crystal, symmetry, lab value, method, remark, ΔHf [eV/atom]
ThCr2Si2-type Pd2BaAs2, -, -, r2SCAN+rVV10, -, -0.84
Hg3Se2Br2, C2/m, -, vdW-DF2, -, -0.22
CdCeCsSe3, "Cmcm, No. 63", -, HSE06+D3, -, -1.62
1T-CrTe2, "P-3m1, No. 164", -, PBE+D3, D3 may have made this false, -0.25
perite (BiPbO2Cl), -, -, optB86b-vdW, -, -1.43
CdI2-type GeI2, P-3m1, formation enthalpy -88.002 kJ/mol (298 K), r2SCANh, -, -0.31
cubic Gd2O3, -, "formation enthalpy -433.9 kcal/mol (body-centred cubic, 298.15 K)", r2SCAN+D4, -, -3.77
rock-salt YbS, Fm-3m, formation enthalpy -97.9 kcal/mol (298 K), DFT (LDA), -, -2.31
Ru2TiSi, Fm-3m, -, RPBE, -, -0.85
rutile ZnF2, P42/mnm, "formation enthalpy -764.4 kJ/mol (298 K, fluorine bomb calorimetry)", DFT-r2SCAN, -, -2.59
chalcostibite CuSbS2, -, "formation enthalpy -119 kJ/mol, or -0.308 eV/atom (298 K, EMF)", revPBE+D3, -, -0.27
Ru3Ba4O10, "Cmce, No. 64", -, optB86b-vdW, -, -2.13